Computed values

HfTiN(010) surface in Cmmm, orthorhombic, 7.5 Å thick layer by GGA-PBEsol => near-Fermi-level density of states (DOS, window half-width ≈ 0.2 eV) 0.950 states/eV per atom
PdNiInSb in Pmn2<sub>1</sub>, orthorhombic by optB88-vdW => near-Fermi-level density of states (DOS, window half-width ≈ 0.2 eV) 0.361 states/eV per atom
Zr<sub>2</sub>PtCu(110) surface in P4/mmm, tetragonal, 4.7 Å thick layer by GGA-PBEsol => near-Fermi-level density of states (DOS, window half-width ≈ 0.2 eV) 1.467 states/eV per atom
RuIr in R-3m, rhombohedral by GGA-PBEsol => near-Fermi-level density of states (DOS, window half-width ≈ 0.2 eV) 0.887 states/eV per atom, Fermi-surface average of v<sub>F</sub> 7.199 10⁵ m/s
Co<sub>2</sub>NiSi<sub>6</sub>(100) surface in Immm, orthorhombic, 3.8 Å thick layer by LDA => near-Fermi-level density of states (DOS, window half-width ≈ 0.2 eV) 0.525 states/eV per atom
ReCoSi<sub>2</sub>(001) surface in P2<sub>1</sub>, monoclinic, 9.3 Å thick layer by LDA => near-Fermi-level density of states (DOS, window half-width ≈ 0.2 eV) 0.780 states/eV per atom
GeSb<sub>2</sub>Te<sub>4</sub>(10-11) surface in R-3m, rhombohedral, 7.3 Å thick layer by GGA-PBEsol => near-Fermi-level density of states (DOS, window half-width ≈ 0.2 eV) 0.487 states/eV per atom
RhCuAl<sub>4</sub>(100) surface in I422, tetragonal, 6.0 Å thick layer by GGA-PBE => near-Fermi-level density of states (DOS, window half-width ≈ 0.2 eV) 0.613 states/eV per atom
Fe<sub>2</sub>ZrSi<sub>2</sub>(100) surface in I4/mmm, tetragonal, 7.6 Å thick layer by LDA (remark: doubtful) => near-Fermi-level density of states (DOS, window half-width ≈ 0.2 eV) 0.956 states/eV per atom
IrPt<sub>2</sub> in Immm, orthorhombic by GGA-PBE => near-Fermi-level density of states (DOS, window half-width ≈ 0.2 eV) 1.737 states/eV per atom
WRuO4 in Cmmm, (010) surface, 6.8 Å film by PW91 => near-Fermi-level density of states (DOS, window half-width ≈ 0.2 eV) 0.617 states/eV per atom
Ni2B in I4/mcm, (101) surface, 8.1 Å film by GGA-PBE => near-Fermi-level density of states (DOS, window half-width ≈ 0.2 eV) 0.628 states/eV per atom
Li<sub>2</sub>Mg(100) surface in Cmcm, orthorhombic, 12.2 Å thick layer by GGA-PBEsol => near-Fermi-level density of states (DOS, window half-width ≈ 0.2 eV) 0.624 states/eV per atom
Hf2PtCu, (110) film, about 9 Å thick by r²SCAN => near-Fermi-level density of states (DOS, window half-width ≈ 0.2 eV) 0.890 states/eV per atom
ReSTe in P6<sub>3</sub>mc, hexagonal, nanosheet, layer count 1 by GGA-PBE => near-Fermi-level density of states (DOS, window half-width ≈ 0.2 eV) 0.784 states/eV per atom
In2Bi in P-6m2, (11-20) surface, 8.1 Å film by GGA-PBE => near-Fermi-level density of states (DOS, window half-width ≈ 0.2 eV) 0.523 states/eV per atom
HfMoN<sub>2</sub>(11-20) surface in P-6m2, hexagonal, 4.4 Å thick layer by GGA-PBEsol => near-Fermi-level density of states (DOS, window half-width ≈ 0.2 eV) 0.673 states/eV per atom
Hg<sub>3</sub>Li(0001) surface in P6<sub>3</sub>/mmc, hexagonal, 4.8 Å thick layer by GGA-PBEsol (remark: doubtful) => near-Fermi-level density of states (DOS, window half-width ≈ 0.2 eV) 0.606 states/eV per atom
WAs(110) surface in I4<sub>1</sub>md, tetragonal, 4.7 Å thick layer by LDA => near-Fermi-level density of states (DOS, window half-width ≈ 0.2 eV) 0.594 states/eV per atom
fluorite-type LaH<sub>2</sub>(110) surface in Fm-3m, cubic, 9.9 Å thick layer by GGA-PBEsol => near-Fermi-level density of states (DOS, window half-width ≈ 0.2 eV) 0.317 states/eV per atom
LaAu3 in P63/mmc, (0001) surface, 9.4 Å film by GGA-PBEsol (remark: doubtful) => near-Fermi-level density of states (DOS, window half-width ≈ 0.2 eV) 0.399 states/eV per atom
Pt<sub>3</sub>Pd<sub>2</sub>(10-11) surface in R-3m, rhombohedral, 4.8 Å thick layer by GGA-PBE (remark: doubtful: the average over energy may be far from the value at the Fermi level itself, and can even change the other way) => near-Fermi-level density of states (DOS, window half-width ≈ 0.2 eV) 1.807 states/eV per atom
FeSi-type AuBe(001) surface, 11.6 Å thick layer by LDA => near-Fermi-level density of states (DOS, window half-width ≈ 0.2 eV) 0.216 states/eV per atom
TiPd<sub>2</sub>Te<sub>4</sub>Se<sub>2</sub> in P3m1, trigonal, nanosheet, number of layers: 2 by LDA => near-Fermi-level density of states (DOS, window half-width ≈ 0.2 eV) 0.547 states/eV per atom